First-principles data

amorphous silicon aluminum oxynitride (Si<sub>0.69</sub>Al<sub>0.31</sub>O<sub>1.165</sub>N<sub>0.453</sub>)
functional: DFT (r2SCAN)
remark: a learned potential made the glass
static dielectric constant: 6.247

a-Si<sub>0.56</sub>B<sub>0.44</sub>O<sub>1.78</sub>
functional: DFT (r2SCAN)
remark: a learned potential made the glass
static dielectric constant: 3.721